Computed values

r2SCAN meta-GGA predicts that YScAg2Sn2 in P3m1 has an elastic constant (C11) of 150 GPa, an elastic constant (C12) of 74.4 GPa, an elastic constant (C13) of 42.8 GPa, an elastic constant (C33) of 119 GPa, an elastic constant (C44) of 48.3 GPa and an elastic constant (C14) of 1.4 GPa.
r2SCAN meta-GGA predicts that olivine-type NaGdGeO4 has an elastic constant (C11) of 152 GPa, an elastic constant (C12) of 64.1 GPa, an elastic constant (C13) of 64.8 GPa, an elastic constant (C22) of 147 GPa, an elastic constant (C23) of 58.5 GPa and an elastic constant (C33) of 150 GPa.
r2SCAN meta-GGA predicts that CuAgIn in No. 46 has an elastic constant (C11) of 146 GPa, an elastic constant (C12) of 76.6 GPa, an elastic constant (C13) of 58.4 GPa, an elastic constant (C22) of 126 GPa, an elastic constant (C23) of 75.9 GPa and an elastic constant (C33) of 144 GPa.
r2SCAN meta-GGA gives Sr7CaPd2O12 in No. 155 an elastic constant (C11) of 174 GPa, an elastic constant (C12) of 70.3 GPa, an elastic constant (C13) of 64.0 GPa, an elastic constant (C33) of 227 GPa, an elastic constant (C44) of 63.8 GPa and an elastic constant (C14) of 5.8 GPa.
r2SCAN meta-GGA predicts that LaY4Pd5 in No. 123 has an elastic constant (C11) of 137 GPa, an elastic constant (C12) of 67.4 GPa, an elastic constant (C13) of 68.5 GPa, an elastic constant (C33) of 146 GPa, an elastic constant (C44) of 22.2 GPa and an elastic constant (C66) of 29.1 GPa.
r2SCAN meta-GGA predicts that BaCaB12 in No. 225 has an elastic constant (C11) of 423 GPa, an elastic constant (C12) of 17.9 GPa and an elastic constant (C44) of 82.9 GPa.
r2SCAN meta-GGA gives Sr7GeN6 in No. 60 an elastic constant (C11) of 109 GPa, an elastic constant (C12) of 32.1 GPa, an elastic constant (C13) of 48.8 GPa, an elastic constant (C22) of 139 GPa, an elastic constant (C23) of 36.4 GPa and an elastic constant (C33) of 124 GPa.
r2SCAN meta-GGA gives La3Y2Co2 in No. 12 an elastic constant (C46) of 0.9 GPa.
r2SCAN meta-GGA gives BaMg2V2O8 in No. 148 an elastic constant (C11) of 183 GPa, an elastic constant (C12) of 68.3 GPa, an elastic constant (C13) of 43.1 GPa, an elastic constant (C33) of 71.6 GPa, an elastic constant (C44) of 49.7 GPa and an elastic constant (C14) of -8.5 GPa.
r2SCAN meta-GGA predicts that CaZr4N6 in No. 63 has an elastic constant (C44) of 115 GPa, an elastic constant (C55) of 68.2 GPa and an elastic constant (C66) of 99.9 GPa.
r2SCAN+rVV10 predicts that MgAl2Te4 in I-4 has an elastic constant (C16) of 0.9 GPa.
r2SCAN+rVV10 gives C6H4BF3O2 in No. 2 an elastic constant (C44) of 8.1 GPa, an elastic constant (C55) of 13.0 GPa, an elastic constant (C66) of 9.1 GPa, an elastic constant (C14) of -1.8 GPa, an elastic constant (C15) of 3.1 GPa and an elastic constant (C16) of -2.3 GPa.
r2SCAN+U gives Ag2CuFeO4 in No. 10 an elastic constant (C44) of 11.9 GPa, an elastic constant (C55) of 11.8 GPa, an elastic constant (C66) of 67.3 GPa, an elastic constant (C15) of 0.3 GPa, an elastic constant (C25) of 0.1 GPa and an elastic constant (C35) of 0.3 GPa.
r2SCAN+rVV10 gives C7H3KN2O6 in C2/c an elastic constant (C11) of 18.2 GPa, an elastic constant (C12) of 7.1 GPa, an elastic constant (C13) of 14.2 GPa, an elastic constant (C22) of 52.5 GPa, an elastic constant (C23) of 19.1 GPa and an elastic constant (C33) of 33.7 GPa.
r2SCAN+rVV10 predicts that demicheleite-(Cl) (BiSCl) has an elastic constant (C44) of 17.1 GPa, an elastic constant (C55) of 19.9 GPa and an elastic constant (C66) of 8.8 GPa.
r2SCAN meta-GGA gives Sr2MgGa2As4 in C2/m an elastic constant (C46) of 2.5 GPa.
r2SCAN meta-GGA predicts that Y2Sc4Si3O2 in No. 139 has an elastic constant (C11) of 200 GPa, an elastic constant (C12) of 84.8 GPa, an elastic constant (C13) of 45.3 GPa, an elastic constant (C33) of 190 GPa, an elastic constant (C44) of 60.4 GPa and an elastic constant (C66) of 92.7 GPa.
r2SCAN meta-GGA predicts that Pt5SiBi in P4/mmm (remark: elastically unstable) has an elastic constant (C11) of 256 GPa, an elastic constant (C12) of 208 GPa, an elastic constant (C13) of 143 GPa, an elastic constant (C33) of 247 GPa, an elastic constant (C44) of -12.6 GPa and an elastic constant (C66) of 111 GPa.
r2SCAN meta-GGA gives LaPt2Au3 in No. 44 an elastic constant (C44) of 63.4 GPa, an elastic constant (C55) of 60.8 GPa and an elastic constant (C66) of 35.5 GPa.
r2SCAN meta-GGA predicts that Y4ScRu5 in No. 123 has an elastic constant (C11) of 222 GPa, an elastic constant (C12) of 72.9 GPa, an elastic constant (C13) of 73.7 GPa, an elastic constant (C33) of 225 GPa, an elastic constant (C44) of 37.3 GPa and an elastic constant (C66) of 37.6 GPa.
r2SCAN meta-GGA gives NiIrCuGa in No. 216 an elastic constant (C11) of 250 GPa, an elastic constant (C12) of 204 GPa and an elastic constant (C44) of 115 GPa.
r2SCAN+U gives Mn3Ta2O8 in No. 88 an elastic constant (C16) of 12.8 GPa.
r2SCAN meta-GGA gives Sc2ZrO in No. 194 an elastic constant (C11) of 206 GPa, an elastic constant (C12) of 60.3 GPa, an elastic constant (C13) of 52.4 GPa, an elastic constant (C33) of 211 GPa and an elastic constant (C44) of 50.5 GPa.
r2SCAN meta-GGA gives Sr3Ni4P4 in Immm an elastic constant (C44) of 57.3 GPa, an elastic constant (C55) of 59.5 GPa and an elastic constant (C66) of 50.9 GPa.